Simulation summary

Q: What does r2SCAN+rVV10 with independent particles and r2SCAN+rVV10's gap, where absorption reaches 1 per μm give for K₄BeAs₂ (R3̄m) (remark: by direct transitions alone, 0.83 eV above the indirect gap)?
A: The photon energy at which absorption reaches 1 per μm is 2.13 eV.

Task: estimate the r2SCAN+rVV10 with independent particles and HSE06's gap, where absorption reaches 1 per μm result for MoSi₂P₄ (P6₃/mmc) (remark: by direct transitions alone, 0.05 eV above the indirect gap).
Answer: photon energy at which absorption reaches 1 per μm 1.19 eV

Q: What does r2SCAN+rVV10 with independent particles and HSE06's gap, where absorption reaches 1 per μm give for KCuCO3 (P21/m) (remark: 0.56 eV above the gap)?
A: The photon energy at which absorption reaches 1 per μm is 3.87 eV.

Q: What does r2SCAN+rVV10 with independent particles and G0W0's gap, where absorption reaches 1 per μm give for NaInTe₂ (I4/mcm) (remark: by direct transitions alone, 1.00 eV above the indirect gap)?
A: The photon energy at which absorption reaches 1 per μm is 2.69 eV.

Q: What does r2SCAN with independent particles and HSE06's gap, where absorption reaches 1 per μm give for clinocervantite (SbO₂) (remark: by direct transitions alone, 0.49 eV above the indirect gap)?
A: The photon energy at which absorption reaches 1 per μm is 4.00 eV.

Q: What does r2SCAN+rVV10 with independent particles and HSE06's gap, where absorption reaches 1 per μm give for SrTiCl6 (P-1) (remark: by direct transitions alone, 0.02 eV above the indirect gap)?
A: The photon energy at which absorption reaches 1 per μm is 3.57 eV.

Q: What does r2SCAN+rVV10 with independent particles and r2SCAN+rVV10's gap, where absorption reaches 1 per μm give for Na2PtSe2 (Cmc21) (remark: by direct transitions alone, 0.60 eV above the indirect gap)?
A: The photon energy at which absorption reaches 1 per μm is 1.74 eV.

Q: What does r2SCAN with independent particles and HSE06's gap, where absorption reaches 1 per μm give for B₄P₄N₄Se₃ (P3)?
A: The photon energy at which absorption reaches 1 per μm is 3.20 eV.

Q: What does r2SCAN+rVV10 with independent particles and HSE06's gap, where absorption reaches 1 per μm give for Cs₂Te₃ (Immm)?
A: The photon energy at which absorption reaches 1 per μm is 2.08 eV.

Task: estimate the r2SCAN+rVV10 with independent particles and HSE06's gap, where absorption reaches 1 per μm result for CsAgO2 (Cmcm) (remark: by direct transitions alone, 0.34 eV above the indirect gap).
Answer: photon energy at which absorption reaches 1 per μm 3.11 eV

Q: What does an independent-particle absorption spectrum (r2SCAN, shifted to HSE06's gap) give for Cs₂S₂O₇ (C2) (remark: by direct transitions alone, 1.28 eV above the indirect gap)?
A: The photon energy at which absorption reaches 1 per μm is 8.15 eV.

Task: estimate the r2SCAN with independent particles and HSE06's gap, where absorption reaches 1 per μm result for cubic Li₂S (gap: HSE06, wavelength: 589, thickness: 500) (remark: by direct transitions alone, 1.02 eV above the indirect gap).
Answer: photon energy at which absorption reaches 1 per μm 5.36 eV